## rhombohedral perovskite lanthanum aluminate, substitutional ruthenium impurity at the lanthanum site
r²SCAN results
remark: this charge state isn't settled
distance between Ru and its nearest neighbor O in the +3 charge state: 1.66 angstrom
off-centre displacement of the Ru atom at charge +3: 0.80 angstrom

## hafnium silicate (HfSiO$_{4}$) [I4$_{1}$/amd], substitutional ruthenium impurity at the silicon site
HSE results
distance between Ru and its nearest neighbor O in the +2 charge state: 1.74 angstrom
off-centre displacement of the Ru atom at charge +2: 0.00 angstrom
distance between Ru and its nearest neighbor O in the +1 charge state: 1.77 angstrom
off-centre displacement of the Ru atom at charge +1: 0.01 angstrom
distance between Ru and its nearest neighbor O in the -1 charge state: 1.87 angstrom
off-centre displacement of the Ru atom at charge -1: 0.01 angstrom

## rhombohedral BaTiO3 [R3m], Ru on Ti's site
DD-RSH-CAM results
distance between Ru and its nearest neighbor O in the +3 charge state: 1.84 angstrom
off-centre displacement of the Ru atom at charge +3: 0.12 angstrom
distance between Ru and its nearest neighbor O in the +2 charge state: 1.86 angstrom
off-centre displacement of the Ru atom at charge +2: 0.23 angstrom
distance between Ru and its nearest neighbor O in the +1 charge state: 1.87 angstrom
off-centre displacement of the Ru atom at charge +1: 0.16 angstrom